According to PET-MAD-S 1.6 (machine-learned potential), Pd2AsTe (space group P21/c) has a ΔEf of -0.33 eV per atom. According to MACE-MPA-0 (machine-learned potential), CaZnIn (space group P-62m) has a ΔEf of -0.30 eV per atom. According to DFT-r2SCAN, Al7P4SbAs2 (space group P1) has a ΔEf of -0.62 eV per atom. At the DFT-r2SCAN level, Nb2C (space group Pnma) shows a ΔEf of -0.63 eV per atom. When Nb2C (phase not stated) is measured, the formation enthalpy is -194.97 kJ/mol (298 K). At the DFT-r2SCAN level, SrNb2O6 (space group Pbam) shows a ΔEf of -3.17 eV per atom. According to PET-OMAD-S (machine-learned potential), SrScAgTe3 (space group Cmcm) has a ΔEf of -1.10 eV per atom. At the WC level, ordered Mg0.5Cd0.25Hg0.25Se (space group I-4) shows a ΔEf of -0.83 eV per atom. According to DFT (LDA), ordered Ge0.375Si0.625 (space group I-42m) (remark: doubtful: it includes the strain energy of another functional's geometry) has a ΔEf of 0.02 eV per atom. At the PET-OMAD-S (machine-learned potential) level, YSc5C2 (space group C2/m) shows a ΔEf of -0.31 eV per atom. According to DFT-r2SCAN, SrAg2In5 (space group Immm) has a ΔEf of -0.26 eV per atom. At the DFT-HSE06 level, Sr3Mg2Au3Sn (space group Amm2) (remark: doubtful: it includes the strain energy of another functional's geometry) shows a ΔEf of -0.62 eV per atom. At the PET-OMat-S (machine-learned potential) level, Ti2Sn (space group Pnma) shows a ΔEf of -0.35 eV per atom.